gas-phase reaction SiH3Ph → SiH2 + C6H6 | transition-state theory on ωB97M-V//PBE0-D3(BJ) (remark: not checked against measurements) | log10 of the high-pressure rate constant in s⁻¹ (200 °C): -17.9 | log10 of the high-pressure rate constant in s⁻¹ (300 °C): -12.4 | log10 of the high-pressure rate constant in s⁻¹ (400 °C): -8.6